Computed values

| Formula | Symmetry | System | Functional | Result |
|---|---|---|---|---|
| PdCo4Pt | P2/m, monoclinic | - | N12 | density of states within about 0.2 eV of the Fermi level 0.940 states/eV per atom; spin polarisation near the Fermi level -63.80 %; largest spin moment on one atom 1.717 μB |
| Ag2ZnSiS4 | Pmn21 | +1% biaxial strain in the (001) plane | PBEsol+D3 | energy relative to the unstrained cell 1.422 meV/atom; mean in-plane stress, positive in tension 1.165 GPa |
| GeSi3 | P2/m, monoclinic | biaxial ε∥ = -1%, (010) plane | Tersoff (force field) | energy relative to the unstrained cell 2.479 meV/atom; mean in-plane stress, positive in tension -1.948 GPa |
| Zr2HfTi | Cmmm, orthorhombic | - | GGA-PBEsol | density 8.182 g/cm³; mean distance to the nearest neighbour 3.080 Å; lattice constant a 6.174 Å; lattice constant b 8.677 Å; lattice constant c 3.097 Å; mean distance from the Ti site to its 12 nearest neighbours 3.084 Å |